Simulation summary

(010)-oriented NbV2C surface (Cmcm), 8.8 Å thick layer | optB88-vdW | DOS near E_F (about ±0.2 eV): 0.877 states/eV per atom
(111)-oriented L12 Ag3In surface, 9.6 Å thick layer | GGA-PBEsol (remark: doubtful: the k-mesh, or the interpolation on it, may be too coarse) | DOS near E_F (about ±0.2 eV): 0.410 states/eV per atom
(100)-oriented MnFeHfSi2 surface (I-4m2), 7.4 Å thick layer | r²SCAN | DOS near E_F (about ±0.2 eV): 0.676 states/eV per atom | spin polarisation near the Fermi level: 10.80 % | largest atomic spin magnetic moment: 3.467 μB
(100)-oriented SrY4Se5 surface (C2/m), 11.8 Å thick layer | HSEsol | DOS near E_F (about ±0.2 eV): 0.336 states/eV per atom
L12 ZrPt3 (Pm-3m), (111) surface, 6.9 Å film | TASK | DOS near E_F (about ±0.2 eV): 0.587 states/eV per atom
(100)-oriented ScNiP surface (Pnma), 6.3 Å thick layer | r²SCAN | DOS near E_F (about ±0.2 eV): 0.697 states/eV per atom
(110)-oriented Y2PtIn surface (P4/mmm), 5.0 Å thick layer | rMS-RPBEl | DOS near E_F (about ±0.2 eV): 0.863 states/eV per atom
Au4InGa2, slab cut parallel to the (10-11) plane, thickness ≈ 11 Å, indices referred to the ordered cell, Al substituted for the outermost Ga | r²SCAN | DOS near E_F (about ±0.2 eV): 0.324 states/eV per atom
ScTe3 (Cmcm), 2D sheet, 2 layers thick | rVV10 | DOS near E_F (about ±0.2 eV): 0.306 states/eV per atom
PdFeOTe (P4/nmm) | r²SCAN | DOS near E_F (about ±0.2 eV): 0.582 states/eV per atom | spin polarisation near the Fermi level: -20.34 % | largest atomic spin magnetic moment: 3.475 μB
(001)-oriented MnPt3Cu surface (Cmcm), 3.9 Å thick layer | GGA-PBEsol (remark: not the ground state) | DOS near E_F (about ±0.2 eV): 1.055 states/eV per atom | spin polarisation near the Fermi level: 21.64 % | largest atomic spin magnetic moment: 3.919 μB
TmCo2B2C (I4/mmm) | HSE | DOS near E_F (about ±0.2 eV): 0.231 states/eV per atom | spin polarisation near the Fermi level: -38.96 % | largest atomic spin magnetic moment: 1.914 μB
(11-20)-oriented RuNiCu2 surface (R3m), 5.1 Å thick layer | HSE03 (remark: doubtful: the cells may be in different spin or electronic states, so their differences needn't come from the stated change) | DOS near E_F (about ±0.2 eV): 0.518 states/eV per atom
Ir2CoZn, slab cut parallel to the (100) plane, ~9 Å thick | HSE | DOS near E_F (about ±0.2 eV): 0.423 states/eV per atom | spin polarisation near the Fermi level: 22.20 % | largest atomic spin magnetic moment: 2.243 μB
TaRh3 (P63/mmc), (0001) surface, 13.3 Å film | r²SCAN | DOS near E_F (about ±0.2 eV): 0.847 states/eV per atom
TaRu3Ge2, (101) film, about 11 Å thick (on the ordered crystal's own axes) | optB88-vdW | DOS near E_F (about ±0.2 eV): 0.555 states/eV per atom
(110)-oriented Pt2PdCu3 surface (P4/mmm), 5.8 Å thick layer | LDA | DOS near E_F (about ±0.2 eV): 0.980 states/eV per atom
(110)-oriented Ba2Ag surface (I4/mmm), 11.5 Å thick layer | N12 | DOS near E_F (about ±0.2 eV): 1.170 states/eV per atom
(100)-oriented Zr4NiGe surface (I422), 13.0 Å thick layer | r²SCAN | DOS near E_F (about ±0.2 eV): 1.128 states/eV per atom
Ta2Al3 (Fdd2) | LDA | DOS near E_F (about ±0.2 eV): 0.586 states/eV per atom
(110)-oriented MgFeIr2 surface (Fm-3m), 6.4 Å thick layer | r²SCAN | DOS near E_F (about ±0.2 eV): 0.821 states/eV per atom | spin polarisation near the Fermi level: -10.46 % | largest atomic spin magnetic moment: 3.380 μB
LaAg2Zn (R-3m) | GGA-PBEsol | DOS near E_F (about ±0.2 eV): 0.701 states/eV per atom | mean carrier speed at the Fermi energy: 4.814 10⁵ m/s | G_VRH: 25.28 GPa | E_Hill: 67.75 GPa | single-crystal elastic constant C11: 121.1 GPa | single-crystal elastic constant C12: 63.75 GPa
(11-20)-oriented RuIr3 surface (R-3m), 5.4 Å thick layer | GGA-PBEsol | DOS near E_F (about ±0.2 eV): 1.332 states/eV per atom
La6AgGa (I4/mmm) | HSEsol | DOS near E_F (about ±0.2 eV): 0.972 states/eV per atom